| formula | case | theory | remark | molecular adsorption energy (negative if bound) [eV] |
|---|---|---|---|---|
| clean amorphous HfO2 | bis(ethylcyclopentadienyl)ruthenium adsorbed on a full inhibitor layer of (dimethylamino)trimethylsilane (bound by SiMe3(NMe2) → SiC3H9* + C2H6N*; 0.8 per nm²), 1.19 nm² surface unit cell | rev-vdW-DF2//r²SCAN+rVV10 | not checked against measurements; one patch of a glass that a learned potential made | -0.93 |